(112)-oriented Nb3Ni2Si surface in Cmcm, spin-restricted by r2SCAN -> surface formation energy 2.27 J/m²
Cu12Al13Ge3O31(OH) in Pm by r2SCAN+U+rVV10 -> sliding energy barrier 3.59 meV/Å^2, interlayer sliding barrier (at the harder gap if there are two) 3.59 meV/Å^2